NaAg₂SbCl₆ (space group No. 146); r2SCAN+rVV10 shifted to the HSE06 gap; static index of refraction (electronic only): 2.00; ε_inf: 3.99; 589 nm refractive index: 2.07; birefringence in the long-wavelength limit: 0.045; birefringence at 589 nm: 0.052; V-number: 19
Sr4Fe3ReO12 (space group Im-3m); r2SCAN+U shifted to the HSE06 gap; static index of refraction (electronic only): 2.39; ε_inf: 5.73; 589 nm refractive index: 2.56; direct absorption onset at α = 1 μm⁻¹: 1.57 eV; computed E_onset − Eg: 0.11 eV; direct absorption onset at α = 10 μm⁻¹: 2.93 eV
Cd3(AsO4)2 (space group P-1); r2SCAN shifted to the HSE06 gap; static index of refraction (electronic only): 1.86; ε_inf: 3.46; 589 nm refractive index: 1.90; birefringence in the long-wavelength limit: 0.065; birefringence at 589 nm: 0.065; V-number: 32
Gd₃BiO₄I₄ (space group No. 38); r2SCAN+rVV10 shifted to the HSE06 gap; static index of refraction (electronic only): 2.26; ε_inf: 5.12; 589 nm refractive index: 2.35; birefringence in the long-wavelength limit: 0.132; birefringence at 589 nm: 0.153; V-number: 20
CsBiIn₂Br₆ (space group No. 146); r2SCAN+rVV10 shifted to the HSE06 gap; static index of refraction (electronic only): 2.19; ε_inf: 4.82; 589 nm refractive index: 2.46; birefringence in the long-wavelength limit: 0.041; birefringence at 589 nm: 0.049; direct absorption onset at α = 1 μm⁻¹: 2.33 eV
Ba3P2S8 (space group P-3m1); r2SCAN+rVV10 shifted to the HSE06 gap; static index of refraction (electronic only): 2.23; ε_inf: 4.98; 589 nm refractive index: 2.32; birefringence in the long-wavelength limit: 0.041; birefringence at 589 nm: 0.042; V-number: 19
LiCmTiO4 (space group P4/nmm); r2SCAN shifted to the HSE06 gap; static index of refraction (electronic only): 2.10; ε_inf: 4.41; 589 nm refractive index: 2.15; birefringence in the long-wavelength limit: 0.024; birefringence at 589 nm: 0.017; V-number: 29
Cs₂CdThO₄ (space group No. 10); r2SCAN shifted to the HSE06 gap; static index of refraction (electronic only): 1.96; ε_inf: 3.83; 589 nm refractive index: 2.00; birefringence in the long-wavelength limit: 0.072; birefringence at 589 nm: 0.078; V-number: 31
AgGeH₂F₈ (space group No. 2); r2SCAN+rVV10 shifted to the HSE06 gap; static index of refraction (electronic only): 1.52; ε_inf: 2.32; 589 nm refractive index: 1.55; birefringence in the long-wavelength limit: 0.187; birefringence at 589 nm: 0.223; V-number: 21
C₁₂H₁₄Cl₂O₄ (space group No. 15); r2SCAN+rVV10 shifted to the HSE06 gap; static index of refraction (electronic only): 1.74; ε_inf: 3.04; 589 nm refractive index: 1.83; birefringence in the long-wavelength limit: 0.450; birefringence at 589 nm: 0.604; direct absorption onset at α = 1 μm⁻¹: 2.96 eV
Tl₂BaO₄ (space group No. 227); r2SCAN shifted to the HSE06 gap; static index of refraction (electronic only): 2.16; ε_inf: 4.66; 589 nm refractive index: 2.29; direct absorption onset at α = 1 μm⁻¹: 2.77 eV; computed E_onset − Eg: 0.93 eV; direct absorption onset at α = 10 μm⁻¹: 3.28 eV
Li2Ti6O13 (space group C2/m); r2SCAN shifted to the HSE06 gap; static index of refraction (electronic only): 2.08; ε_inf: 4.32; 589 nm refractive index: 2.14; birefringence in the long-wavelength limit: 0.094; birefringence at 589 nm: 0.100; V-number: 23
Na₃Li(NO₃)₄ (space group No. 155); r2SCAN shifted to the HSE06 gap; static index of refraction (electronic only): 1.56; ε_inf: 2.45; 589 nm refractive index: 1.59; birefringence in the long-wavelength limit: 0.309; birefringence at 589 nm: 0.331; V-number: 38
RbYGeS₃ (space group No. 11); r2SCAN+rVV10 shifted to the HSE06 gap; static index of refraction (electronic only): 2.43; ε_inf: 5.93; 589 nm refractive index: 2.71; birefringence in the long-wavelength limit: 0.432; birefringence at 589 nm: 0.847; direct absorption onset at α = 1 μm⁻¹: 1.88 eV
C₁₂H₁₀Na₂O₆P₂ (space group No. 15); r2SCAN+rVV10 shifted to the HSE06 gap; static index of refraction (electronic only): 1.79; ε_inf: 3.22; 589 nm refractive index: 1.86; birefringence in the long-wavelength limit: 0.370; birefringence at 589 nm: 0.466; V-number: 15
KBeCl₃ (space group No. 12); r2SCAN+rVV10 shifted to the HSE06 gap; static index of refraction (electronic only): 1.65; ε_inf: 2.73; 589 nm refractive index: 1.67; birefringence in the long-wavelength limit: 0.021; birefringence at 589 nm: 0.022; V-number: 55
MgTaV₂O₆ (space group No. 1); r2SCAN+U shifted to the HSE06 gap; static index of refraction (electronic only): 2.45; ε_inf: 5.98; 589 nm refractive index: 1.74; birefringence in the long-wavelength limit: 0.440; birefringence at 589 nm: 1.471; direct absorption onset at α = 1 μm⁻¹: 1.57 eV
SmBiNi₂O₆ (space group No. 146); r2SCAN+U shifted to the HSE06 gap; static index of refraction (electronic only): 2.27; ε_inf: 5.14; 589 nm refractive index: 2.45; birefringence in the long-wavelength limit: 0.124; birefringence at 589 nm: 0.175; direct absorption onset at α = 1 μm⁻¹: 2.37 eV
NiRhRuO₆ (space group No. 163); r2SCAN+U shifted to the HSE06 gap; static index of refraction (electronic only): 4.44; ε_inf: 19.7; 589 nm refractive index: 2.30; birefringence in the long-wavelength limit: 0.810; birefringence at 589 nm: 0.268; direct absorption onset at α = 1 μm⁻¹: 0.91 eV
C₁₇H₁₆O₂S (space group No. 2); r2SCAN+rVV10 shifted to the HSE06 gap; static index of refraction (electronic only): 1.82; ε_inf: 3.32; 589 nm refractive index: 1.88; birefringence in the long-wavelength limit: 0.301; birefringence at 589 nm: 0.368; V-number: 17
AgMg2InSe4 (space group I-42m); r2SCAN+rVV10 shifted to the HSE06 gap; static index of refraction (electronic only): 2.35; ε_inf: 5.50; 589 nm refractive index: 2.57; birefringence in the long-wavelength limit: 0.022; birefringence at 589 nm: 0.054; direct absorption onset at α = 1 μm⁻¹: 2.24 eV
RbLuPo₂ (space group No. 166); r2SCAN+rVV10 shifted to the HSE06 gap; static index of refraction (electronic only): 2.69; ε_inf: 7.24; 589 nm refractive index: 3.20; birefringence in the long-wavelength limit: 0.190; birefringence at 589 nm: 0.474; direct absorption onset at α = 1 μm⁻¹: 2.20 eV
RbLi3Se2 (space group C2/m); r2SCAN shifted to the HSE06 gap; static index of refraction (electronic only): 1.97; ε_inf: 3.90; 589 nm refractive index: 2.06; birefringence in the long-wavelength limit: 0.012; birefringence at 589 nm: 0.018; V-number: 16
InS2BrO8 (space group C2/m); r2SCAN shifted to the HSE06 gap; static index of refraction (electronic only): 1.64; ε_inf: 2.69; 589 nm refractive index: 1.66; birefringence in the long-wavelength limit: 0.246; birefringence at 589 nm: 0.274; V-number: 39
CuMnBr₃ (space group No. 11); r2SCAN+U+rVV10 shifted to the HSE06 gap; static index of refraction (electronic only): 2.01; ε_inf: 4.04; 589 nm refractive index: 2.07; birefringence in the long-wavelength limit: 0.036; birefringence at 589 nm: 0.043; V-number: 24
K₂LaUTe₄ (space group No. 10); r2SCAN+rVV10 shifted to the HSE06 gap; static index of refraction (electronic only): 2.47; ε_inf: 6.11; 589 nm refractive index: 2.35; birefringence in the long-wavelength limit: 0.262; birefringence at 589 nm: 0.043; direct absorption onset at α = 1 μm⁻¹: 1.26 eV
alpha-NaOH (space group Cmcm); r2SCAN+rVV10 shifted to the HSE06 gap; static index of refraction (electronic only): 1.48; ε_inf: 2.19; 589 nm refractive index: 1.50; birefringence in the long-wavelength limit: 0.058; birefringence at 589 nm: 0.054; V-number: 43; vs observed: refractive index = 1.472 (orthorhombic, at 589 nm, greatest principal value)
AgV₂(P₂O₇)₂ (space group No. 2); r2SCAN+U shifted to the HSE06 gap; static index of refraction (electronic only): 1.92; ε_inf: 3.70; 589 nm refractive index: 1.51; birefringence in the long-wavelength limit: 0.285; birefringence at 589 nm: 1.025; direct absorption onset at α = 1 μm⁻¹: 1.59 eV
Yb6IrO12 (space group R-3); r2SCAN shifted to the HSE06 gap; static index of refraction (electronic only): 2.49; ε_inf: 6.20; 589 nm refractive index: 3.14; birefringence in the long-wavelength limit: 0.065; birefringence at 589 nm: 0.291; direct absorption onset at α = 1 μm⁻¹: 1.85 eV
RbAgAu₂S₂ (space group No. 12); r2SCAN+rVV10 shifted to the HSE06 gap; static index of refraction (electronic only): 2.43; ε_inf: 5.88; 589 nm refractive index: 2.64; birefringence in the long-wavelength limit: 0.233; birefringence at 589 nm: 0.343; direct absorption onset at α = 1 μm⁻¹: 2.60 eV
Ba₃AlO₄F (space group No. 62); r2SCAN shifted to the HSE06 gap; static index of refraction (electronic only): 1.81; ε_inf: 3.26; 589 nm refractive index: 1.83; birefringence in the long-wavelength limit: 0.021; birefringence at 589 nm: 0.022; V-number: 47
CsTl₂PuI₆ (space group No. 1); r2SCAN+rVV10 shifted to the HSE06 gap; static index of refraction (electronic only): 1.95; ε_inf: 3.80; 589 nm refractive index: 2.02; birefringence in the long-wavelength limit: 0.010; birefringence at 589 nm: 0.013; direct absorption onset at α = 1 μm⁻¹: 3.05 eV